Crystal, Symmetry, Functional, Result
CaIrGaSn, Amm2, r2SCAN, ε2 at 3 eV excluding the intraband (Drude) term 10; ε2 at 5 eV excluding the intraband (Drude) term 7.1
BaMg5Au3, "Cmcm, orthorhombic", r2SCAN, ε2 at 0.5 eV excluding the intraband (Drude) term 89; ε2 at 0.75 eV excluding the intraband (Drude) term 50; ε2 at 1 eV excluding the intraband (Drude) term 33; ε2 at 1.25 eV excluding the intraband (Drude) term 23; ε2 at 1.5 eV excluding the intraband (Drude) term 19; ε2 at 2 eV excluding the intraband (Drude) term 12
VCr2Ge, "P42/mmc, tetragonal", r2SCAN, ε2 at 3 eV excluding the intraband (Drude) term 22; ε2 at 5 eV excluding the intraband (Drude) term 9.6
Ti2ZnGa, Fm-3m, r2SCAN, ε2 at 3 eV excluding the intraband (Drude) term 14; ε2 at 5 eV excluding the intraband (Drude) term 6.6
Sr2Ir2GaSi, "P4mm, tetragonal", r2SCAN, ε2 at 3 eV excluding the intraband (Drude) term 8.6; ε2 at 5 eV excluding the intraband (Drude) term 4.2
EuGa4, "I4/mmm, tetragonal", r2SCAN, ε2 at 0.5 eV excluding the intraband (Drude) term 57; ε2 at 0.75 eV excluding the intraband (Drude) term 51; ε2 at 1 eV excluding the intraband (Drude) term 34; ε2 at 1.25 eV excluding the intraband (Drude) term 25; ε2 at 1.5 eV excluding the intraband (Drude) term 25; ε2 at 2 eV excluding the intraband (Drude) term 26
Sc3Au4Si4, Immm, r2SCAN, ε2 at 3 eV excluding the intraband (Drude) term 17; ε2 at 5 eV excluding the intraband (Drude) term 8.3
Ag2SnBi, "Pbcm, orthorhombic", r2SCAN+rVV10, ε2 at 0.5 eV excluding the intraband (Drude) term 142; ε2 at 0.75 eV excluding the intraband (Drude) term 86; ε2 at 1 eV excluding the intraband (Drude) term 53; ε2 at 1.25 eV excluding the intraband (Drude) term 36; ε2 at 1.5 eV excluding the intraband (Drude) term 27; ε2 at 2 eV excluding the intraband (Drude) term 16
Sr2Ag4AlSn3, "P-4m2, tetragonal", r2SCAN, ε2 at 3 eV excluding the intraband (Drude) term 9.4; ε2 at 5 eV excluding the intraband (Drude) term 5.1
BaCuAl2, "Cmcm, orthorhombic", r2SCAN, ε2 at 3 eV excluding the intraband (Drude) term 14; ε2 at 5 eV excluding the intraband (Drude) term 5.5
RhAg8, "I4/mmm, tetragonal", r2SCAN, ε2 at 3 eV excluding the intraband (Drude) term 5.2; ε2 at 5 eV excluding the intraband (Drude) term 4.2
La2AgAl2, C2/m, r2SCAN, ε2 at 0.5 eV excluding the intraband (Drude) term 48; ε2 at 0.75 eV excluding the intraband (Drude) term 39; ε2 at 1 eV excluding the intraband (Drude) term 38; ε2 at 1.25 eV excluding the intraband (Drude) term 39; ε2 at 1.5 eV excluding the intraband (Drude) term 33; ε2 at 2 eV excluding the intraband (Drude) term 25
Zr2ZnSb3, "P-4m2, tetragonal", r2SCAN, ε2 at 0.5 eV excluding the intraband (Drude) term 36; ε2 at 0.75 eV excluding the intraband (Drude) term 31; ε2 at 1 eV excluding the intraband (Drude) term 26; ε2 at 1.25 eV excluding the intraband (Drude) term 19; ε2 at 1.5 eV excluding the intraband (Drude) term 14; ε2 at 2 eV excluding the intraband (Drude) term 14
Nb5Ru6Pd, Immm, r2SCAN, ε2 at 0.5 eV excluding the intraband (Drude) term 69; ε2 at 0.75 eV excluding the intraband (Drude) term 43; ε2 at 1 eV excluding the intraband (Drude) term 39; ε2 at 1.25 eV excluding the intraband (Drude) term 37; ε2 at 1.5 eV excluding the intraband (Drude) term 38; ε2 at 2 eV excluding the intraband (Drude) term 39
Sr2CaInO, "P4/mmm, tetragonal", r2SCAN+rVV10, ε2 at 3 eV excluding the intraband (Drude) term 8.5; ε2 at 5 eV excluding the intraband (Drude) term 3.4
Sc4Ag3Al, "P4/mmm, tetragonal", r2SCAN, ε2 at 3 eV excluding the intraband (Drude) term 8.5; ε2 at 5 eV excluding the intraband (Drude) term 6.7